Computed values

LaSc₂Mg₃ (space group P4/mmm) was studied in DFT-r2SCAN, where its magnetic moment equals 0.00 μB/atom. CdAlCrS₄ (space group P4₁22) was studied in DFT-r2SCAN, where its magnetic moment equals 0.00 μB/atom. Within r²SCAN+rVV10, MgPuCl6 (space group C2/m) is found to have a magnetic moment of 0.50 μB/atom. Within DFT-r2SCAN, Ti2PdPtGa2 (space group P-6m2) is found to have a magnetic moment of 0.00 μB/atom. Na₂NiOsO₆ (space group P2₁/c) was studied in r²SCAN+U, where its magnetic moment equals 0.00 μB/atom. Sr₂MnHfO₆ (space group Fm-3m) was studied in r²SCAN+U, where its magnetic moment equals 0.00 μB/atom. Li₂CuPtO₄ (space group P2/m) was studied in DFT-r2SCAN, where its magnetic moment equals 0.00 μB/atom. Within DFT-r2SCAN, TiNb₅Mn₆ (space group Immm) is found to have a magnetic moment of 0.00 μB/atom. Within r²SCAN+U+rVV10, C₇H₉CoNO₇ (space group P-1) is found to have a magnetic moment of 0.12 μB/atom. CaY15O24 (space group C2) was studied in DFT-r2SCAN, where its magnetic moment equals 0.03 μB/atom. MnCrTe₃ (space group R-3) was studied in r²SCAN+rVV10, where its magnetic moment equals 1.41 μB/atom. AmPt₆B₂ (space group P6/mmm) was studied in DFT-r2SCAN, where its magnetic moment equals 0.00 μB/atom. Within DFT-r2SCAN, Sc₃CoGe₂ (space group Pnma) is found to have a magnetic moment of 0.04 μB/atom. Within r²SCAN+rVV10, Sr2LaSb2 (space group P-3m1) is found to have a magnetic moment of 0.11 μB/atom. Within DFT-r2SCAN, CePaSi2O8 (space group I-4m2) is found to have a magnetic moment of 0.08 μB/atom. Within r²SCAN+U, Na4Cu3FeO8 (space group R-3m) is found to have a magnetic moment of 0.00 μB/atom. PdV2Te4 (space group I41/amd) was studied in r²SCAN+rVV10, where its magnetic moment equals 0.00 μB/atom. Within DFT-r2SCAN, AmOCl (space group P4/nmm) is found to have a magnetic moment of 2.00 μB/atom. Within DFT-r2SCAN, Ba2CuTeO6 (space group C2/m) is found to have a magnetic moment of 0.00 μB/atom. Within DFT-r2SCAN, Ag₆MnGeS₈ (space group F-43m) is found to have a magnetic moment of 0.09 μB/atom. Within DFT-r2SCAN, Na2TlHgF8 (space group P-1) is found to have a magnetic moment of 0.00 μB/atom. Ba2Cu2F7 (space group P-1) was studied in r²SCAN+U, where its magnetic moment equals 0.09 μB/atom. TlFeHfS3 (space group Cmcm) was studied in DFT-r2SCAN, where its magnetic moment equals 0.00 μB/atom. Within DFT-r2SCAN, CoCr₂Se₄ (space group Fd-3m) is found to have a magnetic moment of 0.43 μB/atom.